Simulation summary

When Br substituting for Se (site 1 of 2) in Ta2WSe2Te4 (P3m1) (1 in 8) is calculated with rVV10 (remark: doubtful: the cells may differ in a second way, such as a distortion that only some of them made, so their differences needn't come from the stated change), the energy of substitution is 0.68 eV. We ran AM05 on Pt substituting for Ag in AgCuAsO4 (I-4) (1 in 4) (remark: doubtful: it includes the strain energy of another functional's geometry) and found that its energy of substitution is 0.68 eV. We ran PBEsol on an Au-on-Zn substitution ($\mathrm{Au_{Zn}}$) in Sc$_{4}$ZrZn (P4/mmm, no. 123) (1 out of 4) and found that its energy of substitution is -0.83 eV. When Sn substituting for Si in MgPtSi (Pnma) (1 in 16) is calculated with PET-OMat-S (machine-learned potential), the energy of substitution is 0.66 eV.